Formula  System  Theory  Remark  Result
interstitial Ga in a-SiCN:H with 39 at.% H  charge state 0, ground-state site in each structural model, averaged over models  DD-PBE0 on r²SCAN geometries  not checked against measurements; the glass is a bond-switching model; the glass settled further in some cells  E_sol vs. isolated Ga atom -0.94 eV
amorphous Si₃N₄ surface with 4.3 NH₂ nm⁻² and 4.3 NH nm⁻²  reaction N-H* + Ge2H6 → N-GeH3* + GeH4, 1.16 nm² periodic slab, gas held at 10 Pa  transition-state theory on HSE06-D3(BJ)//r²SCAN+rVV10  r2SCAN+rVV10 missed its lab check on sticking probabilities; its edge-sharing tetrahedra may be unusually reactive; one patch of a glass that a learned potential made; the slab has a lower form  Arrhenius parameter E_a for the rate constant from the adsorbed state at 250 °C 1.41 eV; log10 of the rate constant from the adsorbed state in s⁻¹ at 250 °C -1.3; log10 of the reverse rate constant in s⁻¹ at 250 °C 0.1; log10 of the fraction of impinging molecules that react at 250 °C -12.1
amorphous InGaZnO₄  Zn atom (bonded to 5 O; 2.98 Å from the defect) at an O vacancy holding two H (charge +2; as one H on metal and a hydroxyl; the missing O was bonded to 3 In and 1 Ga; nearest metals In at 2.1 Å, In at 2.2 Å, Ga at 2.3 Å, In at 2.4 Å and Ga at 3.4 Å)  DFT (r2SCAN)  not checked against measurements; a learned potential made the glass; without the cell's charged background, about 0.2 eV higher per unit of positive charge; with the core hole its sign may differ  Zn 1s XPS binding energy shift (initial-state approximation) referenced to the mean of all Zn sites in the defect-free film 0.00 eV; initial-state chemical shift of the Zn 1s XPS binding energy from the same atom's defect-free value -0.07 eV
Al1 N1  C replacing N, spin magnetic moments of 1 and 0 μB in charge states 0 and -1, respectively  HISS  this level is far from its measurements; such barriers missed their lab check, and real ones can be far lower  Marcus-theory energy barrier to hole capture, initial charge -1 0.47 eV
Ge(111), with one Br on each top Ge atom  etch step (*Ge)3GeBr + HBr(g) → (*Ge)2GeBr2 + *GeH (HBr breaking the Ge-Ge back bond), 1.25 nm² cell  transition-state theory on rev-vdW-DF2//r²SCAN+rVV10  r2SCAN+rVV10 missed its lab check on barriers  log10 of the forward rate per vacant site (s⁻¹) from the gas at a reactant partial pressure of 1 Torr and 25 °C -46.3; log10 of the forward rate per vacant site (s⁻¹) from the gas at a reactant partial pressure of 1 Torr and 250 °C -25.4; log10 of the forward rate per vacant site (s⁻¹) from the gas at a reactant partial pressure of 1 Torr and 600 °C -14.1; log₁₀ of the surface reaction rate constant k (s⁻¹) from the adsorbed state at 25 °C -40.3; log₁₀ of the surface reaction rate constant k (s⁻¹) from the adsorbed state at 250 °C -18.3
non-crystalline HfO₂ carrying 6.7 OH per nm² of surface  C atom (bonded to 3 H and C) of intact adsorbed HexSH, surface coverage 0.84 nm⁻²  r²SCAN+rVV10  one small patch, and a learned potential made the glass  bond length d(C-H) 1.09 Å; internuclear distance of the carbon-carbon bond 1.52 Å; height above the topmost non-hydrogen atom of the adsorbate-free surface 0.3 Å
amorphous Al2O3 with 7.2 OH per nm²  reaction Ru(tmm)(CO)3 → Ru(tmm)(CO)2* + CO (Ru(tmm)(CO)3 = tricarbonyl(trimethylenemethane)ruthenium) at a full inhibitor layer of bis(dimethylamino)dimethylsilane (bound by SiMe2(NMe2)2 + H* → SiC4H12N* + C2H7N; 1.8 per nm²), less one molecule per cell,, 1.11 nm² cell, gas at 10 Pa  transition-state theory on HSE06-D3(BJ)//r²SCAN+rVV10  not checked against measurements; one patch of a glass that a learned potential made; the slab has a lower form; with estimated vibrations  Arrhenius desorption energy E_des of the gaseous product, T = 250 °C 0.29 eV; decadic logarithm of the rate constant for release of the gaseous product from the surface in s⁻¹ at 250 °C 11.7
Al(CH₃)* on Rh(111)  surface cell area 1.01 nm²  RPBE//rev-vdW-DF2  not checked against measurements  average formation energy per adsorbate at a coverage of 1.0 nm⁻², relative to bulk Al and gas-phase CH₄ and H₂ -0.91 eV; average formation energy per adsorbate at a coverage of 4.0 nm⁻², relative to bulk Al and gas-phase CH₄ and H₂ -0.98 eV; average formation energy per adsorbate at a coverage of 6.0 nm⁻², relative to bulk Al and gas-phase CH₄ and H₂ -0.94 eV; average formation energy per adsorbate at a coverage of 7.0 nm⁻², relative to bulk Al and gas-phase CH₄ and H₂ -0.91 eV; average formation energy per adsorbate at a coverage of 7.9 nm⁻², relative to bulk Al and gas-phase CH₄ and H₂ -0.81 eV; average formation energy per adsorbate at a coverage of 8.9 nm⁻², relative to bulk Al and gas-phase CH₄ and H₂ -0.68 eV
TiN(111), with a full layer of O in the places of the next N, and H on one O in three  Cl atom (bonded to Ti; one of 4 alike) of intact adsorbed TiCl4, coverage 1.08 per nm²  RPBE ΔSCF on r²SCAN+rVV10 geometries  its lab check passed, but had no case like this; an idealized termination  Cl 2p3/2 core-electron binding energy (CEBE) from E_F on a scale anchored to one measured line 197.91 eV
reaction 23/2 NiAl(s) + Ni(iPr-dad)2(g) → 5/2 Ni5Al3(s) + 4 AlN(s) + 8 C(s) + 8 CH4(g)  iPr-dad: 1,4-diisopropyl-1,4-diazabutadiene  optB88-vdW//rev-vdW-DF2  this method missed its lab check, putting depositions too far uphill  electronic energy change of the reaction, ΔE -14.22 eV; reaction free energy at 200 °C with each gas at 1 bar -18.79 eV; reaction free energy at 300 °C with each gas at 1 bar -19.60 eV; reaction free energy at 400 °C with each gas at 1 bar -20.38 eV
GaF₃(011̄2) slab at its fivefold-coordinated site  reaction Ga* + 3 F* + 2 Ga(NMe2)3(g) → Ga vacancy + 3 GaF(NMe2)2(g) at a top Ga atom (originally bonded to 5 F), 2.01 nm² surface cell  HSE06-D3(BJ)//r²SCAN+rVV10  r2SCAN+rVV10 missed its lab check on which materials etch  net reaction energy per atom removed 3.54 eV
gas-phase dissociative electron attachment e⁻ + SnCl3(dmae) → SnCl2(dmae) + Cl⁻  dmae: 2-dimethylaminoethoxo  B2GP-PLYP-D3(BJ)//ωB97X-D3(BJ)  not checked against measurements  thermodynamic threshold energy at 0 K 0.04 eV